First-principles data

vdW-DF-C09 gives ZnNiSb₂ (P3̄m1, No. 164) (constrained to the AuNiSb₂ lattice) an electronic density of states near the Fermi level (within about 0.2 eV) of 0.429 states/eV per atom and a ⟨v_F⟩ of 6.143 10⁵ m/s.
SCAN predicts that Ta₅V (P3̄m1, No. 164) (remark: doubtful) has an electronic density of states near the Fermi level (within about 0.2 eV) of 1.356 states/eV per atom.
DFT-PBEsol gives TaIrCoNi (I4̄m2, No. 119) (constrained to the TaIrPtNi lattice) an electronic density of states near the Fermi level (within about 0.2 eV) of 1.200 states/eV per atom, a ⟨v_F⟩ of 2.516 10⁵ m/s, a spin polarisation of the electronic states near the Fermi level of -47.50 % and a largest local magnetic moment (spin contribution) of 0.849 Bohr magnetons.
r²SCAN-L predicts that Sc₂ZnAl₃ (R3̄m, No. 166) (+0.75% equibiaxial strain in (0001)) has an electronic density of states near the Fermi level (within about 0.2 eV) of 0.703 states/eV per atom, an E(ε) − E(0) of 1.053 meV atom⁻¹ and a mean in-plane stress (negative in compression) of 1.639 GPa.